Calculated properties

A C atom (in a molecule with no bond to the surface; bonded to 3 H and N; one of 6 alike) of intact adsorbed ZrCp(NMe2)3 on non-crystalline SiO2 carrying 4.1 OH per nm² of surface (0.69 nm⁻² coverage) was studied in PBEsol ΔSCF on r2SCAN+rVV10 geometries (remark: not checked against measurements; one small patch, and a learned potential made the glass; the surface is metastable, as it has a lower form; at best metastable, as a reacted form is lower), where its C 1s core-level shift relative to C bonded to 3 H and N in gas-phase ZrCp(NMe2)3 equals 0.48 eV.